Calculated properties

compound	space group	system	method	remark	result
VMnCo4Si2	R-3m	-	DFT (r2SCAN)	-	heat of formation -0.5 eV atom⁻¹
Sr3CuMnO6	C2/c	-	r²SCAN+U	-	phonon mean free path at 50% cumulative lattice thermal conductivity at 300 K (BTE, r2SCAN+U) 40.7 nm; four-phonon scattering fraction for heat-carrying modes at 300 K from the Boltzmann transport equation with r2SCAN+U 3.3 %
FeGa₂Se₄	P4̄2m, No. 111	-	DFT (r2SCAN)	-	largest atom-resolved magnetic moment 3.31 μB; μ_0M_s 0.00 T; ferromagnetic stabilization energy relative to the lowest competing magnetic order -24 meV per magnetic atom
double perovskite La₂FeCrO₆	P2₁/c, No. 14	-	r²SCAN+U	-	heat of formation -3.0 eV atom⁻¹
Co₇Pd₆	R3̄m, No. 166	-	r²SCAN+DMFT at 600 K with a fixed double counting	-	relative change in resistivity for a tenfold reduction in the assumed scattering rate 10 %; paramagnetic DMFT electronic thermal conductivity at 600 K 18.4 W/mK
Li4Sr3Ge2N6	C2/m	-	hybrid DFT (HSE06)	-	calculated band-gap energy 3.4 eV
elpasolite K₂LiAlF₆	-	-	DD-RSH-CAM	-	calculated excess of the smallest direct bandgap over the fundamental bandgap at the DD-RSH-CAM level 0.00 eV
Co₂PdTe₆	P3̄1m, No. 162	-	r²SCAN+rVV10	-	shear modulus of elasticity 24 GPa; Young's modulus (Y) 63 GPa
BaCa2RhO5	Immm	(011) surface	DFT (r2SCAN)	may be polar	γ_surf 1.4 J/m^2
LiYW₂O₈	P2/c, No. 13	-	Boltzmann equation in the hybrid HSE06	-	relative coherence contribution to the lattice thermal conductivity at 300 K (HSE06) 20.4 %; ratio of largest to smallest principal lattice thermal conductivity at 300 K from the phonon Boltzmann equation at the HSE06 level 2.02; lattice thermal conductivity along the least conductive direction at 300 K (BTE, HSE06) 1.46 W/mK; mean relative phonon linewidth at 300 K (HSE06) 3.7 %; average lattice thermal conductivity at 300 K from the Boltzmann transport equation (HSE06) 2.18 W/mK
2H-AgGaO₂	-	-	perturbation theory (r²SCAN)	-	high-frequency dielectric constant ε∞ used in the AMSET calculation 5.6
Lu2MnSe4	Fd-3m	-	DFT (r2SCAN)	-	stabilisation energy of spiral magnetic order with respect to the lowest-energy collinear order 0.1 meV per magnetic atom
Hf4MnZn3	P4/mmm	-	DFT (r2SCAN)	-	volume 17 Å³/atom
La₂SnO	P4/nmm, No. 129	-	r²SCAN+rVV10	-	shear modulus of elasticity 32 GPa; Young's modulus (Y) 85 GPa
Ti₂S	Pnnm, No. 58	-	r²SCAN, from the Fermi surface	-	directionally averaged Drude plasma energy 2.20 eV
In₂Te	P3̄m1, No. 164	-	r²SCAN+rVV10	-	magnetic moment 0.0 μB per atom
GeAs₃S₆(0001)	R3, No. 146	-	r²SCAN+rVV10	-	γ_surf 0.2 J/m^2
Ga₃AlP₄(001)	I4̄2m, No. 121	-	DFT (r2SCAN)	-	γ_surf 1.2 J/m^2
FeAsTe	P21/c	-	strained cells' stresses (r²SCAN+rVV10)	-	input longitudinal modulus for the AMSET calculation 260 GPa
NiCu₃	Pm3̄m, No. 221	-	Meep, on r²SCAN	-	wire-grid polarizer extinction ratio at 365 nm 21.7 dB; wire grid polarizer transmission (365 nm) 66 %
Ba₃As₂P	P6̄2m, No. 189	-	DFT (r2SCAN)	-	shear modulus of elasticity 19 GPa; Young's modulus (Y) 48 GPa
Ba₆PtAu	P2₁/m, No. 11	-	DFT (r2SCAN)	-	energy of cohesion 3.12 eV atom⁻¹
CdIn4P4S	R3m	-	hybrid DFT (HSE06)	-	minimum vertical separation between the two lowest conduction bands near the CBM (HSE06, up to 5 eV) 0.66 eV
SrP3	C2/m	temperature: 600	DFT (r2SCAN)	-	κph ∥ c (600 K, BTE, r2SCAN) 1.47 W/mK